First-principles data

* isolated slab with 6 metal-atom layers built from bulk ferroelectric Pca21 Hf0.5Zr0.5O2 in the (100) orientation, polar axis c, Hf and Zr in alternate planes, 1×2 cell, bare, doped with 1 Y for Hf and 1 interstitial H per 51 Å² cell, dopants in the outermost cation layer at the face with the lower vacuum level before doping: one-shot HSE06 on r2SCAN+rVV10 orbitals and geometries (remark: the same calculation in r2SCAN+rVV10 missed its lab check; the doped film is only metastable; the doped film is only metastable with the dopants in the middle) segregation energy ΔE_seg (zero for Y at the film centre, negative = more stable) -1.650 eV per Y